SnGeSi2O8 [Pm, monoclinic], at 2.5 GPa | DFT (PBE) | longest distance from Ge to its first shell of neighbours: 1.933 Å | change in volume: -1.097 %
SnGeHf2O8 [Cmm2, orthorhombic], at 2 GPa | DFT (PBE) | longest distance from Ge to its first shell of neighbours: 1.947 Å | change in volume: -0.982 %
Ni4Pt4GeSi7 [Pm, monoclinic], -2.4% biaxial strain in the (001) plane | DFT (PBE) | longest distance from Ge to its first shell of neighbours: 2.681 Å | strain normal to the (001) plane: 1.928 %
GeSi2 [C2/m, monoclinic], -4.5% biaxial strain in the (001) plane | DFT (PBEsol) | longest distance from Ge to its first shell of neighbours: 2.383 Å | strain normal to the (001) plane: 2.305 %